bixbyite In2O3 (Ia-3), Ca on In's site, charge 0, spin 1/2, on the In site with 6 O at a mean 2.18 Å, about C1 symmetry, nucleus: Ca with 6 O at 2.27 to 2.42 Å, part of the defect, 2.42 Å from the atom with the most spin | HSE (remark: a lower, rearranged state exists; the isotropic part lacks core polarization) | principal ⁴³Ca hyperfine value (smallest in size) 1.29 MHz | principal ⁴³Ca hyperfine value (middle in size) 2.04 MHz | principal ⁴³Ca hyperfine value (largest in size) 2.16 MHz